First-principles data

Task: estimate the r²SCAN result for CrIrSi2 [No. 4].
Answer: largest atomic moment 1.09 μB, magnetisation 0.23 T, size of the spin polarisation at Fermi level 75 % and lead of parallel spins over the best other order 10 meV per magnetic atom

Q: What does r²SCAN give for YNi3Al4O12 [No. 204]?
A: The largest atomic moment is 0.85 μB, the magnetisation is 0.20 T and the lead of parallel spins over the best other order is 1 meV per magnetic atom.